Calculations on the aqueous cleavage of the Si-O bond of Si(CH3)(OH)2-OSiH3 (a cluster model of a low-k organosilicate) by F⁻ (3 further explicit waters, etchant at 1 mol/L, associative path) with LC-ωPBE-D3(BJ)/SMD//B3LYP-D4 (remark: this method missed its lab check) yield an overall free-energy barrier ΔG‡ (25 °C, largest climb from the reactants or any earlier minimum) of 74.8 kJ/mol and a log10 of the Eyring rate constant per bond (s⁻¹) at 25 °C and 1 M etchant of -0.3.
Calculations on MoOI2* → MoI2* + O* on the Si-terminated tetragonal MoSi2(112) surface with r2SCAN+rVV10//rev-vdW-DF2 (remark: this method puts whole depositions too far uphill) yield a Δ_rE for separately adsorbed species of -0.59 eV.